First-principles data

[GGA-PBEsol] WTi(0 1 0) surface (space group Cmmm), 4.5 Å film: DOS within ~0.2 eV of EF = 1.642 states/eV per atom
[GGA-PBE] MoWC(0 0 1) surface (space group P2_1/c), 6.1 Å film: DOS within ~0.2 eV of EF = 0.729 states/eV per atom
[LDA] PbTaSe2(11-20) surface (space group P-6m2), 10.2 Å film (remark: doubtful): DOS within ~0.2 eV of EF = 0.352 states/eV per atom
[GGA-PBE] InTaS2(11-20) surface (space group P-6m2), 6.7 Å film (remark: doubtful): DOS within ~0.2 eV of EF = 0.355 states/eV per atom
[LDA] Ni2GeSi (space group P21/m), (001) surface, 11.5 Å film (remark: doubtful): DOS within ~0.2 eV of EF = 0.452 states/eV per atom
[GGA-PBE] Ga3AsSb2 (space group P3m1) (remark: doubtful): DOS within ~0.2 eV of EF = 0.030 states/eV per atom
[GGA-PBE] SnAuLi, (10-10)-oriented film, about 8 Å thick, with Mg for the outermost Sn: DOS within ~0.2 eV of EF = 0.361 states/eV per atom
[LDA] cerium trialuminide (CeAl3), (111)-oriented film, about 10 Å thick: DOS within ~0.2 eV of EF = 1.438 states/eV per atom
[r²SCAN] NiPdSi2(0 1 0) surface (space group Pmn2_1), 5.4 Å film: DOS within ~0.2 eV of EF = 0.632 states/eV per atom
[r2SCAN+SOC] CuAuSb (space group Pmm2): DOS within ~0.2 eV of EF = 0.341 states/eV per atom
[GGA-PBE] SnMn3(0001) surface (space group P6_3/mmc), 8.5 Å film: DOS within ~0.2 eV of EF = 1.052 states/eV per atom, spin polarization around the Fermi energy = -5.57 %, largest single-site spin moment (m_max) = 2.701 Bohr magnetons
[GGA-PBE] NiPtSi2(0 1 0) surface (space group Pmc2_1), 17.3 Å film: DOS within ~0.2 eV of EF = 0.425 states/eV per atom
[LDA (VWN)] HfZrSe2Te2 (space group P2/m): DOS within ~0.2 eV of EF = 0.228 states/eV per atom
[GGA-PBEsol] Heusler Ni2MnGe(1 1 0) surface, 6.1 Å film: DOS within ~0.2 eV of EF = 0.575 states/eV per atom, spin polarization around the Fermi energy = -8.86 %, largest single-site spin moment (m_max) = 3.583 Bohr magnetons
[WC] B2 FeCo(1 1 0) surface, 10.0 Å film: DOS within ~0.2 eV of EF = 0.631 states/eV per atom, spin polarization around the Fermi energy = -50.76 %, largest single-site spin moment (m_max) = 2.899 Bohr magnetons
[GGA-PBE] Ru2Pt (space group Immm), (010) surface, 9.6 Å film: DOS within ~0.2 eV of EF = 1.256 states/eV per atom
[SCAN] hcp copper(10-11) surface, 9.8 Å film: DOS within ~0.2 eV of EF = 0.338 states/eV per atom
[GGA-PBE] iridium (Ir), (1 1 1) slab, 6.7 Å film: DOS within ~0.2 eV of EF = 1.349 states/eV per atom
[GGA-PBE] Hf2Pd (space group I4/mmm), (100) surface, 9.8 Å film: DOS within ~0.2 eV of EF = 0.791 states/eV per atom
[GGA-PBEsol] AlRe2B2(1 1 0) surface (space group Cmmm), 11.7 Å film: DOS within ~0.2 eV of EF = 0.494 states/eV per atom
[GGA-PBE] epsilon-tantalum nitride(10-10) surface (space group P-62m), 7.5 Å film: DOS within ~0.2 eV of EF = 0.375 states/eV per atom
[GGA-PBE] MoWGe2Si2 (space group C2/m): DOS within ~0.2 eV of EF = 0.172 states/eV per atom
[GGA-PBEsol] β-tin(1 1 0) surface (space group I4_1/amd), 6.3 Å film (remark: doubtful): DOS within ~0.2 eV of EF = 0.932 states/eV per atom
[AM05] Pt2GeSi (space group Pmc2_1): DOS within ~0.2 eV of EF = 0.246 states/eV per atom
[r²SCAN] VMnO4(1 0 0) surface (space group Cmmm), 12.6 Å film: DOS within ~0.2 eV of EF = 0.248 states/eV per atom, spin polarization around the Fermi energy = 99.86 %, largest single-site spin moment (m_max) = 2.670 Bohr magnetons
[GGA-PBE] FeMnGe2(0 0 1) surface (space group P2_1), 14.1 Å film: DOS within ~0.2 eV of EF = 0.640 states/eV per atom, spin polarization around the Fermi energy = -41.35 %, largest single-site spin moment (m_max) = 2.474 Bohr magnetons
[GGA-PBEsol] dhcp gold(0001) surface, 16.8 Å film: DOS within ~0.2 eV of EF = 0.309 states/eV per atom
[vdW-DF-C09] 1T-titanium ditelluride: DOS within ~0.2 eV of EF = 0.457 states/eV per atom, average Fermi velocity = 4.551 10⁵ m/s
[GGA-PBEsol] CoMnB2(1 0 0) surface (space group Pmn2_1), 4.5 Å film: DOS within ~0.2 eV of EF = 0.545 states/eV per atom, spin polarization around the Fermi energy = -43.30 %, largest single-site spin moment (m_max) = 2.413 Bohr magnetons
[GGA-PBE] niobium (Nb), (1 1 0) slab, 18.7 Å film: DOS within ~0.2 eV of EF = 1.423 states/eV per atom
[PW91] Al3Ru2, (001)-oriented film, about 7 Å thick, with Ge for the outermost Al (remark: doubtful): DOS within ~0.2 eV of EF = 0.546 states/eV per atom
[GGA-PBEsol] SnNi3(1 0 0) surface (space group Pmmn), 8.4 Å film (remark: doubtful): DOS within ~0.2 eV of EF = 0.948 states/eV per atom